First-principles data

Sr₂UNpS₆ in P2₁/c by r2SCAN+rVV10 -> calculated direct gap E_g^dir 0.42 eV, calculated E_g (with SOC) 0.38 eV
Sb2Te5 in C2/m by GW (G0W0@r2SCAN) -> calculated direct gap E_g^dir 0.74 eV, quasi-particle pole strength at the valence band top 0.75, quasiparticle weight at the conduction band minimum 0.76, calculated E_g (with SOC) 0.53 eV, calculated minimum vertical band gap in the presence of SOC 0.63 eV
LiAgPdF₆ in P3̄1c by r2SCAN -> calculated direct gap E_g^dir 1.16 eV
Cs₂NiAuBr₆ in I4/mmm by HSE06 -> calculated direct gap E_g^dir 1.03 eV, calculated E_g (with SOC) 0.99 eV